First-principles data

HSE gives a neutral Au-on-Zr antisite (Au_{Zr}) (14-fold site) in tetragonal Zr4PdAu in P4/mmm (24-atom supercell, referenced to the pure elements) (remark: doubtful: it includes the strain energy of another functional's geometry) a defect formation enthalpy ΔHf of 0.74 eV.